DFT results

HISS + one-dimensional multiphonon theory with HSE06 coupling predicts that Pb on Cd's site in zinc-blende CdTe (F-43m) (net spin 1 μB at charge +1 and 0 μB at charge 0) (remark: other routes probably dominate; depends on where the coupling is taken; such values missed their lab check badly, and real capture can be far faster) has a direct nonradiative multiphonon hole capture cross section at T = 300 K, initial charge state 0 of 4e-20 cm². rev-vdW-DF2 gives the band of the antisymmetric deformation of CH3 bonded to Hf (mixed with the bend of CH bonded to two C and Hf; 2 modes per cell) at the reacting site after the step O-H* + Hf(MeCp)2Me(OMe) → O-Hf(MeCp)Me(OMe)* + MeCpH on SiO2(101) (α-cristobalite, 4.9 single silanols/nm²) (cell area 1.6 nm²) (remark: not checked against measurements; the product may have lower forms) an integrated IR absorption intensity per cell, polarised along the surface normal of 2.0 km/mol. HSE06 predicts that Si on the La site (Si_La) in A-type La2O3 (charge 0, spin 1/2, about Cs symmetry, nucleus: La with 7 O at 2.37 to 2.84 Å, 3.92 Å from the atom with the most spin) (remark: hardly checked against measurements for such a metal; this charge is never the stable one; probably depends on the cell's size; the orbital term is left out, and may be large; the isotropic part lacks core polarization) has a lanthanum-139 principal hyperfine constant closest to zero of -3.38 MHz, an intermediate-magnitude principal value of the ¹³⁹La hyperfine tensor of -11.0 MHz and a principal ¹³⁹La hyperfine coupling of largest magnitude of -12.3 MHz. HSE06 on r²SCAN geometries gives an O atom (bonded to 3 In and 1 Ga; to 2 In and 1 Ga without the defect; 3.89 Å from the defect) at an O vacancy (charge +2; the missing O was bonded to 3 In and 1 Zn; nearest metals In at 2.3 Å, In at 2.3 Å, Zn at 2.5 Å, In at 2.5 Å and Ga at 3.4 Å) in a-In–Ga–Zn–O with cation ratio In:Ga:Zn = 3:2:1 (remark: such values missed their lab check; a learned potential made the glass; includes a lasting rearrangement of the glass) a NQCC C_Q for ¹⁷O of 3.08 MHz.